Computed values

compound  system  method  remark  passivation reaction energy (negative if exothermic) exchanging atoms with trigonal Se and N2 molecules (Fermi level at mid-gap of Al0.25Ga0.75N) [eV]
substitutional Se at the N dangling-bond site (two Si neighbours) close to the Si3N4/Al0.25Ga0.75N polar-face interfaces  1.8 Å into amorphous Si3N4 from interface 2 (N face, (000-1), of Al0.25Ga0.75N)  HISS  one site in one model; not checked against measurements  -1.39